Calculated properties

mBEEF run on Nb3Co2RuSi3 (Amm2) (remark: doubtful: it includes the strain energy of another functional's geometry) finished: mixing enthalpy with respect to P-62m NbRuSi and P-62m NbCoSi = -3.097 meV/atom